DFT results

When ScInSe2 in P63/mmc is calculated with r²SCAN+rVV10, harmonic, the lowest Γ-point optical phonon frequency (r2SCAN, negative if imaginary) is 38 cm⁻¹, the r2SCAN wavenumber of the highest optical mode at Γ excluding the non-analytical term is 299 cm⁻¹, the lowest r2SCAN phonon frequency at zone-boundary points q = G/2 (negative if imaginary) is 17 cm⁻¹, the max. imag. phonon freq. (r2SCAN, listed as negative, 0 if none) is 0 cm⁻¹, the highest lattice vibrational frequency from the r2SCAN meta-GGA is 300 cm⁻¹ and the r²SCAN mean phonon frequency is 126 cm⁻¹.

We ran r²SCAN, harmonic on SrCuAs in P63/mmc and found that its lowest Γ-point optical phonon frequency (r2SCAN, negative if imaginary) is 80 cm⁻¹, its r2SCAN wavenumber of the highest optical mode at Γ excluding the non-analytical term is 198 cm⁻¹, its lowest r2SCAN phonon frequency at zone-boundary points q = G/2 (negative if imaginary) is 49 cm⁻¹, its max. imag. phonon freq. (r2SCAN, listed as negative, 0 if none) is 0 cm⁻¹, its highest lattice vibrational frequency from the r2SCAN meta-GGA is 217 cm⁻¹ and its r²SCAN mean phonon frequency is 133 cm⁻¹.